Calculated properties

We ran r2SCAN+rVV10 on the reaction Ga(CH3)3(g) → Ga(CH3)2* + CH3* (dissociative adsorption; Ga(CH3)2 goes to the N atom and CH3 to the Ga atom) at two bonded surface atoms (bare Ga and bare N) on unpassivated clean GaN(11-20) surface (lateral cell area of 1.14 nm²) and found that its bond distance of the new Ga-N bond in the product state is 1.91 Å and its bond distance of the new C-Ga bond in the product state is 1.97 Å.
We ran r2SCAN+rVV10 on the reaction Ga(C2H5)3(g) → Ga(C2H5)2* + C2H5* (dissociative adsorption; Ga(C2H5)2 goes to the N rest atom and C2H5 to the Al adatom) at an adatom and the nearest rest atom (bare Al and bare N) on AlN (000-1) surface, 2×2, Al adatoms, otherwise adsorbate-free (lateral cell area of 1.00 nm²) and found that its bond distance of the new Ga-N bond in the product state is 1.88 Å and its bond distance of the new C-Al bond in the product state is 1.96 Å.